Calculated properties

1. the gas-phase reaction Hf(N(CH3)2)3Cp + SiH(NH2)3 → HfH(N(CH3)2)2Cp + Si(NH2)3(N(CH3)2), second reactant: a molecular model of a hydride on nitride; surface modeled: silicon nitride: ωB97X-D3(BJ) length of the newly formed Hf–H bond in the first product 1.88 Å, Mayer bond order (MBO) of the newly formed Hf–H bond in the first product 0.98, Hirshfeld charge of Hf in the first product 0.54 e, interatomic distance R(Si-N) of the newly created bond in the second product 1.72 Å, Mayer bond order of the new Si-N bond in the second product 1.11, Hirshfeld partial charge q(Si) in the second product 0.47 e
2. gaseous HfHF3⁻, doublet, anion of: trifluorohydridohafnium: ωB97X-D3(BJ) distance between Hf and H 1.922 Å, shortest centre–ligand Hf–F bond distance 1.966 Å, longest centre–ligand distance r_max(Hf–F) 1.982 Å, minimum F-Hf-F angle 97 degrees, maximum F–Hf–F valence angle 160 degrees, minimum F-Hf-H angle 90 degrees